Calculated properties

When Fe5Co (P2/m) is calculated with DFT (PBEsol), the polycrystalline longitudinal sound velocity is 6.318 km s⁻¹, the transverse elastic wave velocity in the polycrystal is 3.457 km s⁻¹ and the elastic-constant Debye temperature TD is 516.8 K.

When TaZrBa₂O₆ (Fm-3m) is calculated with HSE06 hybrid DFT, the polycrystalline longitudinal sound velocity is 6.353 km s⁻¹, the transverse elastic wave velocity in the polycrystal is 3.532 km s⁻¹ and the elastic-constant Debye temperature TD is 484.0 K.

We ran r2SCAN meta-GGA on InAl₂B₃P₃Sb₃ (P31m) and found that its polycrystalline longitudinal sound velocity is 6.082 km s⁻¹, its transverse elastic wave velocity in the polycrystal is 3.636 km s⁻¹ and its elastic-constant Debye temperature TD is 439.5 K.

When Ra₃BaTe₄ (Pm-3m) is calculated with HSEsol+SOC, the polycrystalline longitudinal sound velocity is 2.972 km s⁻¹, the transverse elastic wave velocity in the polycrystal is 1.668 km s⁻¹ and the elastic-constant Debye temperature TD is 155.5 K.